| formula | symmetry | case | functional | remark | result | lab value |
|---|---|---|---|---|---|---|
| BN | P-6m2 | sheet, 3 layers | DFT (LDA) | - | cleaving energy 0.16 J/m2 | - |
| NbSnS2 | P63/mmc | O substituting for S, 25% O | DFT (LDA) | - | average DOS within approximately ±0.4 eV of the Fermi level 0.284 states/eV per atom | - |
| WSSe | R3m | isolated sheet, number of layers: 1 | DFT-r2SCAN | doubtful | ionisation energy 5.98 eV | - |
| magnesium cadmium selenide (MgCdSe2) | R3m | (11-20)-oriented surface, 4.3-Å-thick slab | HSE06@PBE | - | ionisation energy 6.70 eV | - |
| indium gallium magnesium oxide (InGaMgO4) | R3m | (11-20)-oriented surface, 6.7-Å-thick slab | PET-OMat-S (machine-learned potential) | - | E_surf 1.08 J/m2 | - |
| GaCuSTe | R3m | - | DFT-HSE06 | doubtful: the step to a band edge, which was taken from another method's bands, may not hold here | calculated smallest direct gap 1.449 eV | - |
| magnesium zinc oxide (Mg3Zn5O8) | Imm2 | Bi at the Mg position (site 2 of 3), 1 out of 6 | DFT-PBE | - | substitutional energy 5.23 eV | - |
| SnGe7Si4 | P3m1 | - | GFN1-xTB (tight binding) | - | elastic constant C44 23.03 GPa; ν_VRH 0.337; hardness (Vickers, empirical estimate) 3.963 GPa | - |
| Sn3S5Se | Cm | - | PBE+D3(BJ) | - | calculated electronic band gap 1.04 eV | - |
| indium(I) iodide (InI) | Cmcm | (001)-oriented surface, 11.7-Å-thick slab | DFT-PBEsol | - | calculated smallest direct gap 1.434 eV | - |
| Sb4SeTe5 | C2/m | (010)-oriented surface, 8.5-Å-thick slab | PBE+D3(BJ) | - | CBM depth below vacuum 3.91 eV | - |
| LiB2C4 | Amm2 | neutral B-on-Li antisite defect, calculated in a cell of 28 atoms | WC | - | average DOS within approximately ±0.4 eV of the Fermi level 0.113 states/eV per atom | - |
| HgSnNP | P3m1 | (11-20) surface, 3.9 Å film | DFT-PBE | - | CBM depth below vacuum 3.88 eV | - |
| SnSi2Ge3 | P3m1 | - | vdW-DF-C09 | - | average DOS within approximately ±0.4 eV of the Fermi level 0.072 states/eV per atom | - |
| tantalum titanium carbide (TaTiC2) | P4/mmm | - | DFT-PBE | - | average DOS within approximately ±0.2 eV of the Fermi level 0.296 states/eV per atom; average electron speed at the Fermi level 6.958 10⁵ m/s | - |
| Zn3SeTe2 | P3m1 | (11-20) surface, 6.4 Å film | RPBE+D3 | - | CBM depth below vacuum 3.43 eV | - |
| Sc-Cd-Pb compound Sc4CdPb | P-6m2 | (11-20)-oriented surface, 10.0-Å-thick slab | DFT-PBEsol | - | average nearest-neighbor distance 2.954 Å; geometric slab thickness excluding atomic radii 7.856 Å; separation of the closest pair of atoms 2.823 Å | - |
| Co | - | (111) film, about 14 Å thick | PW91 | - | work function Φ 5.06 eV | - |
| zinc-blende AlP | F-43m | (110) surface, 11.7 Å film | DFT-PBEsol | - | ionisation energy 5.72 eV | - |
| CaZrPt6 | P4/mmm | Ta substituting for Zr, 1 in 4 | DFT-PBE | doubtful | substitutional energy 1.04 eV | - |
| Cu3AgSO | R3m | - | DFT-r2SCAN | doubtful: the cell and its end members may not have kept one structure | energy of mixing ΔE_mix (reference states: Ag4SO and Cu4SO, both in space group P-43m) -36.99 meV per atom | - |
| Nb2CN | Pm | B at the C position (site 1 of 4), 12.5% B substitution | DFT-PBEsol | - | average DOS within approximately ±0.4 eV of the Fermi level 0.379 states/eV per atom | - |
| gold (Au) | - | (111)-oriented slab, thickness of about 13 Å, with substitution of the outermost Au by Al | DFT-PBEsol | - | average nearest-neighbor distance 2.673 Å; out-of-plane distance between the outermost atoms 11.20 Å; nearest-neighbour separation between a substitutional atom and the host film 2.478 Å | - |
| GaAl3As3Sb | Pm | - | PET-MAD-S 1.6 (machine-learned potential) | - | longitudinal acoustic velocity (polycrystalline average) 5.133 km s⁻¹; isotropic aggregate VS 2.946 km s⁻¹; elastic-constant Debye temperature TD 335.8 K | - |
| magnesium zinc oxide (Mg3ZnO4) | R-3m | neutral Zn vacancy defect, vs. pure elements, 32 atoms/cell | DFT (LDA) | doubtful: it includes the strain energy of another functional's geometry | E_f 6.38 eV | - |
| lead(II) oxide (PbO) | - | neutral O vacancy defect in a sheet, calculated in a cell of 36 atoms | DFT-HSE06 | - | ionisation energy 3.45 eV | - |
| CdZn4Te5 | R3m | (11-20) surface, 4.3 Å film | DFT (LDA) | - | calculated smallest direct gap 2.534 eV | - |
| Zn3CdSeS2Te | Pmm2 | - | PET-OMat-S (machine-learned potential) | - | volume per atom 24.7 Å³/atom | - |
| Cu2Y4NaKS8 | Amm2 | - | r2SCAN+D3(BJ)-ATM | - | volume per atom 21.9 Å³/atom | - |
| pyrite-type CdS2 | - | - | DFT-PBEsol | - | cell parameter a 6.286 Å | a = 6.303 Å (pyrite) |
| Co-Cu-Sn compound CoCuSn2 | P-3m1 | (11-20)-oriented surface, 8.0-Å-thick slab | DFT-PBE | - | calculated electronic band gap 0.00 eV | - |
| Ag-Ga-Sn compound Ag2GaSn | P-6m2 | (11-20)-oriented surface, 4.8-Å-thick slab | DFT-r2SCAN | - | average DOS within approximately ±0.2 eV of the Fermi level 0.415 states/eV per atom | - |